DFT results

Calculations on a gadolinium-for-carbon substitution in 4H-SiC (4H, C(k) site, q = +2, 1 unpaired e⁻, off-center Gd, no phonon-carrier scattering, n$_{def}$ = 1×10²⁰ cm⁻³) with r2SCAN + T-matrix and Boltzmann transport (remark: this method missed its lab check on dopants that give free carriers; the defect's scattering is probably a little low; leaves out scattering by the defect's spin or reorientation) yield a mean defect-induced phonon scattering rate at 2 THz of 9.6 ns⁻¹, a mean defect-induced phonon scattering rate at 3 THz of 88 ns⁻¹, a mean defect-induced phonon scattering rate at 4 THz of 270 ns⁻¹, a mean defect-induced phonon scattering rate at 6 THz of 120 ns⁻¹, a mean defect-induced phonon scattering rate at 8 THz of 250 ns⁻¹ and a mean defect-induced phonon scattering rate at 12 THz of 250 ns⁻¹. With HSE06 on r2SCAN geometries, we obtain for a Ga atom (bonded to 4 O at 1.82 to 1.89 Å) (the highest in coupling of 4 such) in amorphous Ga$_2$O$_3$ (a-Ga$_2$O$_3$) (quenched sample no. 8, free of defects) (remark: such values missed their lab check; a learned potential made the glass) a ⁷¹Ga quadrupole coupling C_Q (eQV_zz/h) of 19.3 MHz.